{"compound": "HfO2 (amorphous, 6.7 surface F per nm²)", "system": "reaction [C4H9S]* + Ru(tmm)(CO)3 → [C4H9S]Ru(tmm)(CO)2* + CO (Ru(tmm)(CO)3 = tricarbonyl(trimethylenemethane)ruthenium) at a full inhibitor layer of butanethiol (bound by BuSH + F* → C4H9S* + HF; 4.2 per nm²), less one molecule per cell,, 1.19 nm² cell", "method": "optB88-vdW//r²SCAN+rVV10", "remark": "not checked against measurements; an unconfirmed saddle; one patch of a glass that a learned potential made; the slab has a lower form", "transition-state energy (relative to the separated reactants) [eV]": 0.93, "activation barrier (from the adsorbed state) [eV]": 1.88}
{"compound": "a-MoO3 surface (4.1 OH nm⁻²) representing the native oxide of molybdenum", "system": "reaction [C5H4N]H* + Ru(EtCp)2 → [C5H4N]Ru(EtCp)* + EtCpH (Ru(EtCp)2 = bis(ethylcyclopentadienyl)ruthenium) at a full inhibitor layer of pyridine (bound by pyridine → C5H4N* + H*; 2.0 per nm²), 1.46 nm² cell, gas at 10 Pa", "method": "transition-state theory on r²SCAN+rVV10", "remark": "not checked against measurements; a structure isn't fully relaxed; from a constrained structure, not a true saddle; its electronic state is in doubt; one patch of a glass that a learned potential made; the separated products may be too high; with estimated vibrations", "log10 of the net rate per site in s⁻¹, ignoring competing reactions (150 °C)": -25.9, "log10 of the net rate per site in s⁻¹, ignoring competing reactions (250 °C)": -21.0, "log10 of the net rate per site in s⁻¹, ignoring competing reactions (350 °C)": -17.7}